Simulation summary

Ag2PbSnS4 in C2/m
functional: DFT (PBE)
mass per unit volume: 6.488 g/cm^3
mean nearest-neighbour (NN) spacing: 2.721 Å
lattice parameter a: 12.78 Å
unit-cell parameter b: 3.933 Å
c lattice constant: 6.946 Å
conventional unit-cell parameter β: 100.9 degrees

KBa2Bi3O9 in P-3m1
functional: DFT (PBEsol)
mass per unit volume: 7.541 g/cm^3
mean nearest-neighbour (NN) spacing: 2.306 Å
lattice parameter a: 6.082 Å
c lattice constant: 7.455 Å
mean Bi-site bond distance (CN = 6): 2.153 Å

TaCrN2 in Imm2
functional: DFT (PBE)
mass per unit volume: 11.21 g/cm^3
mean nearest-neighbour (NN) spacing: 2.121 Å
lattice parameter a: 2.887 Å
unit-cell parameter b: 5.492 Å
c lattice constant: 4.874 Å
mean Cr-site bond distance (CN = 6): 2.144 Å

CoTiF6 in Fm-3m, -1.5% biaxial strain in the (001) plane
functional: DFT (r2SCAN)
remark: not the ground state
mass per unit volume: 3.220 g/cm^3
mean nearest-neighbour (NN) spacing: 1.872 Å
smallest first-neighbour distance of titanium: 1.860 Å
longest Ti bond length in the first coordination shell: 1.863 Å

In2CO in R3m
functional: DFT (PBE)
mass per unit volume: 6.245 g/cm^3
mean nearest-neighbour (NN) spacing: 2.206 Å
lattice parameter a: 3.676 Å
c lattice constant: 17.56 Å
mean In-site bond distance (CN = 4): 2.236 Å

2H-silver aluminate, at 8 GPa
functional: r2SCAN+D3(BJ)
mass per unit volume: 6.636 g/cm^3
mean nearest-neighbour (NN) spacing: 1.934 Å
shortest distance between silver and a neighbouring atom: 2.075 Å

LaNiPS in P4/nmm
functional: DFT (PBEsol)
mass per unit volume: 5.976 g/cm^3
mean nearest-neighbour (NN) spacing: 2.564 Å
lattice parameter a: 3.969 Å
c lattice constant: 9.195 Å
mean Ni-site bond distance (CN = 4): 2.272 Å

YbZrWO6 in P4mm
functional: DFT (PBEsol)
mass per unit volume: 7.452 g/cm^3
lattice parameter a: 3.867 Å
c lattice constant: 8.108 Å
mean Zr-site bond distance (CN = 5): 2.023 Å